crystal & method & result \\
\hline
H–Si$_1$Ge$_2$Si$_1$–CH3 (ε = −3%, p$_s$ = 1.65×10¹³ cm⁻²) & r²SCAN & Stark-effect gap shift ΔE$_g$ -34 meV \\
CN|Si4|CH3 at −2.5% strain with 22×10¹² electrons per cm² & VASP (PBE, rigid bands) & Stark-effect gap shift ΔE$_g$ -37 meV; gate voltage -1.51 V; CET 1.78 nm \\
H/Si$_4$/H slab under 1% compressive strain at an electron density of 1.5×10¹³ cm⁻² & VASP (PBE, rigid bands) & Stark-effect gap shift ΔE$_g$ -28 meV \\
H/Ge$_2$/H slab (ε = +1%, electron sheet density n$_s$ = 6×10¹² cm⁻²) & our DFT code (LDA, rigid bands) & Stark-effect gap shift ΔE$_g$ -8 meV; gate voltage 0.795 V; CET 2.22 nm \\
H|Ge2|F at −1.5% strain with 19×10¹² electrons per cm² & Quantum ESPRESSO (PBE, charged gate) & Stark-effect gap shift ΔE$_g$ -50 meV; CET 1.69 nm \\
Si$_3$Ge$_2$Si$_1$ film with CH$_3$ top and H bottom termination at +1.5% strain and 8×10¹² holes/cm² & r²SCAN & Stark-effect gap shift ΔE$_g$ -190 meV \\
NC|Si3|CN at −3% strain with 20×10¹² holes per cm² & our DFT code (LDA, charged gate) & Stark-effect gap shift ΔE$_g$ -3 meV; gate voltage -5.56 V; CET 1.64 nm \\
F|Ge1Si1|CN at +3% strain with 25×10¹² holes per cm² & r²SCAN & Stark-effect gap shift ΔE$_g$ 14 meV; CET 1.77 nm \\